Calculated properties

tetragonal Ba3Lu2O6 (I4/mmm)
functional: r2SCAN
electron band mass: 1.10 m_e

monoclinic AsBa6Cl3Se2 (C2/m)
functional: r²SCAN+rVV10
mean ε2 over 800–2500 nm (interband only, no Drude term): 0.23

Cs4Ca3InCl12 (Im-3m)
functional: r²SCAN+rVV10
hull distance: 47 meV per atom
atomization energy per atom: 3.83 eV/atom
density: 3.18 g/cc

tetragonal AgIn3Y4 (P4/mmm)
functional: r2SCAN
lightness in the CIE L*a*b* color space: 80
a* (CIELAB colour): -2
b* coordinate in CIELAB colour space: 0.00
C*: 2

monoclinic Au2PdSn4 (C2/m)
functional: r2SCAN
free-carrier plasma energy without interband screening: 6.18 eV
minimum Drude plasma frequency over polarization directions: 4.75 eV
lowest plasmon energy: 13.07 eV
−Re(ε)/Im(ε) at a wavelength of 633 nm: 0.55
solar absorptance αs (opaque): 26 %
visible light transmission (VLT) through a 10 nm film: 16 %

tetragonal Ac2RaS5Zn (I4/mcm)
functional: r²SCAN+rVV10
ΔHf: -2.21 eV/atom

Zr8N7 (C2/m)
functional: r2SCAN
rigidity modulus: 134 GPa
tensile modulus: 338 GPa
Poisson's coefficient ν: 0.26
density: 7.11 g/cc
B: 237 GPa
elastic anisotropy index Aᵁ: 0.14

orthorhombic Ir5SrZn7 (Imm2)
functional: r2SCAN
number of 5d electrons per iridium atom in filled states: 8.4
occupied Ir 5d band centre relative to EF: -2.74 eV
number of 3d electrons per zinc atom in filled states: 10
occupied Zn 3d band centre relative to EF: -7.37 eV